Calculated properties

A neutral vacant As site (Va_{As}) (site 4 of 6) in Al₂Ga₃InAs₆ in No. 156 (relative to the pure elements, supercell of 36 atoms) was studied in SevenNet-l3i5 (machine-learned potential), where its energy of formation equals 2.67 eV. Li2TaNbO6 in R-3 was studied in PBEsol (remark: without LO-TO splitting), where its highest optical phonon frequency at Γ equals 891 cm-1. Sr₃BaH₆N₂Se₁₂ in No. 174 was studied in PBE, where its highest zone-center phonon frequency of the computed cell equals 2258 cm-1. The (110) surface of B2 RuSc (4.5 Å thick film) was studied in PBE, where its mean nearest-neighbour distance equals 2.631 angstrom, its vertical distance between the film's topmost and bottommost nuclei equals 2.466 angstrom and its shortest interatomic distance d_min equals 2.631 angstrom. The (101̄0) surface of 2H-SiC in No. 186 (10.7 Å layer with hydrogen surface passivation) was studied in PBE+D3 (remark: doubtful: it includes the strain energy of another functional's geometry), where its E_surf with the bulk solid and H₂ molecules as reference states equals 0.070 J/m^2. The (110) surface of TlCsClI in No. 99 (10.3 Å thick film) was studied in PBEsol, where its theoretical energy gap equals 2.74 eV. NbTaNa₂S₆ in No. 146 was studied in optB88-vdW, where its enthalpy of formation equals -1.15 eV per atom. sidorenkite (MnNa₃CPO₇) was studied in PBEsol, where its magnetization M equals 0.38 μB per atom. Within TPSS, cubic elpasolite VKRb₂F₆ (remark: doubtful) is found to have a density of states within about 0.4 eV of the Fermi energy of 0.384 states/eV per atom and a spin polarization near the Fermi level of 100 %. Within PBEsol, the (112̄0) surface of beta-BiKS₂ (8.3 Å thick film) is found to have a CBM depth below vacuum of 2.43 eV. Within PET-MAD-S 1.6 (machine-learned potential), CuPt-type AlInP₂ is found to have an enthalpy of formation of -0.53 eV per atom. Within SCAN, a 2D sheet of Ge₄S₂SeTe in No. 8 (1-layer-thick film) is found to have a theoretical direct gap Eg,dir of 1.135 eV. In experiments on undoped ZnSe (wurtzite, P63mc), the band gap is 2.8 eV (300 K, direct). A N-for-Se substitution (N_{Se}) in wurtzite ZnSe in No. 186 (1 in every 18 substituted) was studied in PBE, where its theoretical widest DOS gap near the Fermi level EF equals 1.548 eV and its theoretical energy gap between occupied and unoccupied states equals 0.000 eV. The (010) surface of MoWTa in No. 38 (4.5 Å thick film) was studied in r²SCAN, where its mean nearest-neighbour distance equals 2.627 angstrom, its vertical distance between the film's topmost and bottommost nuclei equals 2.320 angstrom and its shortest interatomic distance d_min equals 2.516 angstrom. Within optB88-vdW, a 2D sheet of CdGeBr₂Cl₄ (remark: doubtful: it includes the strain energy of another functional's geometry) is found to have a mixing energy relative to isostructural CdGeBr₆ and CdGeCl₆ sheets of 0.806 meV/atom. As measured, SiO2 (amorphous) has an ionisation energy of 9.4 eV. Within r²SCAN, the (001) surface of rutile-type SiO₂ (8.0 Å thick film) is found to have an IP of 7.08 eV. Within r²SCAN+rVV10, a neutral vacant W site (Va_{W}) in WNbSe₄ in No. 187 (calculated in a cell of 24 atoms) is found to have a mean radial shift ⟨Δr⟩ of the defect's first neighbours (negative if inward) of 0.040 angstrom and a largest displacement magnitude among host-lattice atoms of 0.106 angstrom. Within HSE06@PBE, the (11-20) surface of Ba2PCl in R-3m (6.8 Å film) is found to have a CBM depth below vacuum of 2.06 eV. A neutral S vacancy in Al2SeS in R3m (28-atom cell) was studied in HSE06@PBE, where its theoretical widest DOS gap near the Fermi level EF equals 1.751 eV and its theoretical energy gap between occupied and unoccupied states equals 1.751 eV. The (101) surface of TlSe-type InTlTe₂ (10.9 Å thick film) was studied in r²SCAN+rVV10 (remark: doubtful: it includes the strain energy of another functional's geometry), where its surface energy equals 0.48 J/m^2. Within PBE, an In-for-Zn substitution (In_{Zn}) (site 2 of 2) in Zn₂CdMg₃O₆ in No. 156 (1 in every 6 substituted) (remark: doubtful) is found to have an energy of substitution of 0.77 eV. In the lab, Nb2O5 (phase not stated) shows a band gap of 3.4 eV (n-type). Within r²SCAN+D3(BJ), the (010) surface of Nb₂O₅ in No. 59 (19.3 Å thick film) is found to have a theoretical energy gap of 1.62 eV. Within PBE, the (112̄0) surface of GaInNAs in No. 160 (5.6 Å thick film) is found to have a CBM depth below vacuum of 4.54 eV. Hf₂GeSiO₈ in No. 82 was studied in PBE, where its electron effective mass m* equals 1.23 mₑ. Within PBEsol, V₂HfC₃ in No. 71 is found to have a crystal density of 8.757 g/cm^3, a mean nearest-neighbour distance of 2.109 angstrom, a lattice parameter along the a axis of 3.041 angstrom, a b-axis lattice constant of 4.345 angstrom, a c lattice constant of 9.082 angstrom and a mean nearest-neighbour (NN) distance of hafnium for a coordination number of 6 of 2.205 angstrom. A (112̄0)-oriented film of BiSb (ca. 9 Å thick, outermost antimony exchanged for lead) was studied in PBE, where its density of states within about 0.2 eV of the Fermi energy equals 0.629 states/eV per atom. Within PBE+D3(BJ), a 2D sheet of tetradymite-type Sb₂SeTe₂ (2-layer) is found to have an energy of cleavage of 0.46 J/m^2. Within vdW-DF-cx, a neutral Ge self-interstitial (Geᵢ) in Ge₂STe in No. 6 (calculated in a cell of 32 atoms) is found to have a theoretical energy gap between occupied and unoccupied states of 0.000 eV. Within PBEsol, a neutral vacant Pt site (Va_{Pt}) in PtIrGeSi in No. 26 (calculated in a cell of 32 atoms) is found to have a mean radial shift ⟨Δr⟩ of the defect's first neighbours (negative if inward) of -0.053 angstrom and a largest displacement magnitude among host-lattice atoms of 0.241 angstrom. Tl₂RbCsCl₆ in No. 216 was studied in PBEsol, where its enthalpy of formation equals -1.33 eV per atom. A Bi-for-Si substitution (Bi_{Si}) (next to 3 Ge, 3 Mo, 2 Si and 2 W) in Mo₃WGe₄Si₄ in No. 99 (1 in every 8 substituted) was studied in PBE, where its lattice parameter along the a axis equals 4.701 angstrom, its c lattice constant equals 8.214 angstrom, its average nearest-neighbor distance at the 10-coordinate dopant site equals 2.810 angstrom and its atomic volume change ΔΩ/Ω0 equals 4.237 %. The (100) surface of TaAlO₄ in No. 12 (5.8 Å thick film) was studied in HSE06@PBE, where its theoretical direct gap Eg,dir equals 6.344 eV.